formula, symmetry, system, theory, remark, result
monoclinic Sr2Cd2P3, "C2/m, #12", -, r2SCAN meta-GGA, -, V/N 24.5 Å³ per atom
ScTiP, P4/nmm, (001) surface, r2SCAN meta-GGA, -, γ_surf 1.28 J/m2
monoclinic ScGeTe3, "P21/m, #11", -, r2SCAN+rVV10, -, G 10 GPa; Young's modulus 27 GPa
monoclinic TeSO4, "Cc, #9", nitrogen-on-oxygen substitution (N_O), "r2SCAN, against HSE06's band edges", -, energy separation between the deepest defect level and the nearest band edge 1.54 eV; acceptor level above the VBM 1.54 eV; classical barrier for nonradiative carrier capture 0.36 eV; peak position of the acceptor luminescence band 1.36 eV
monoclinic Cu2GaAlSe2S2, "C2, #5", -, r2SCAN meta-GGA, -, calculated density 4.63 g cm⁻³; E_hull (compound itself excluded from the hull) 31 meV atom⁻¹; E_coh per atom 3.89 eV atom⁻¹
ErPt2Si, Pnma, (201) surface, r2SCAN meta-GGA, -, γ_surf 1.53 J/m2
Mg3Rh2Cd3, R3m, (10-17) surface, r2SCAN meta-GGA, -, γ_surf 1.01 J/m2
NaC5H2O5N3·2H2O, P-1, -, HSE06 hybrid DFT, -, calculated min. direct gap 3.46 eV; calculated density 1.47 g cm⁻³; E_hull (compound itself excluded from the hull) 447 meV atom⁻¹
trigonal LiEuCu2P2, "P-3m1, #164", -, r2SCAN meta-GGA, -, bulk elastic modulus 87 GPa
Ti2InN, P63/mmc, (10-10) surface, r2SCAN meta-GGA, "on (10−10), next to Ti", energy barrier for H2 dissociation from the molecularly adsorbed state (r²SCAN) 0.26 eV; H2 dissociation TS energy (r2SCAN) 0.00 eV
tetragonal Ce2GdSi2, "P4/mbm, #127", -, r2SCAN meta-GGA, -, formation enthalpy -0.69 eV atom⁻¹
Tb(SO3)Cl, Pnma, -, r2SCAN+rVV10, -, G 20 GPa; Young's modulus 54 GPa
tetragonal Cu2BeGeTe4, "I-42m, #121", -, r2SCAN+rVV10, -, calculated density 5.89 g cm⁻³; E_hull (compound itself excluded from the hull) 32 meV atom⁻¹; E_coh per atom 3.43 eV atom⁻¹
rhombohedral Mg2CdWO6, "R3, #146", -, "r2SCAN+U, scaled to measurement", -, Mn²⁺ emission energy (r2SCAN+U) 1.62 eV
Ag2SnTe2S, Cmc21, -, DD-RSH-CAM, -, calculated fundamental gap at the DD-RSH-CAM level 0.84 eV
monoclinic LiPH2S2, "C2/m, #12", -, r2SCAN+D4, -, net spin moment 0.00 μB/atom
Ni7Pt4, P-1, (1-20) surface, r2SCAN meta-GGA, -, work function φ 5.05 eV
monoclinic ScTiN2, "C2/m, #12", (31-1) facet, r2SCAN meta-GGA, -, work function φ 2.39 eV
orthorhombic scandium tungstate, -, (100) facet, RPBE, -, adsorption energy of atomic hydrogen at the GGA-RPBE level 1.29 eV
hexagonal YNi3Sn2, "P-62m, #189", -, r2SCAN meta-GGA, -, formation enthalpy -0.44 eV atom⁻¹
cubic MgTi16Fe15, "Fm-3m, #225", -, r2SCAN meta-GGA, -, bulk elastic modulus 194 GPa
GaSiTe, R-3m, neutral Ga vacancy, r2SCAN+rVV10, -, total magnetic moment change ΔM upon vacancy formation 0.00 μ_B
rhombohedral Eu7Er8TiTe16, "R-3m, #166", -, r2SCAN+rVV10, 4f moments left out, net spin moment 0.28 μB/atom
monoclinic TiNb5C6, "C2/m, #12", -, DFT-LDA, -, formation enthalpy -0.70 eV atom⁻¹